First-principles data

formula & space group & functional & remark & mixing energy relative to CaCO₃ and SrCO₃ in the R3̄c structure [meV per atom] \\
\hline
SrCaC2O6 & R-3 & GGA-PBEsol & doubtful: the cell and its end members may not have kept one structure & -3.244 \\